DFT results

compound; system; method; remark; quadrupole coupling C_Q of ¹⁷O [MHz]
amorphous InGaZnO4; "O atom (bonded to 1 In and 2 Zn; 3.66 Å from the defect) at interstitial H (charge -1; as H on metal; nearest metals Zn at 1.8 Å, In at 2.0 Å, Ga at 2.8 Å, Ga at 3.1 Å and In at 3.2 Å)"; HSE06 on r²SCAN geometries; "such values missed their lab check; a learned potential made the glass; usually not the lowest form at this charge"; 3.24